Calculated properties

With DFT-PBE, we obtain for cubic W3Ir (#223) a mass per unit volume of 19.55 g/cm³, an energy above the convex hull of competing phases of 129 meV atom⁻¹, an energy of cohesion of 8.15 eV per atom and an electronic DOS g(EF) of 0.95 per eV per atom.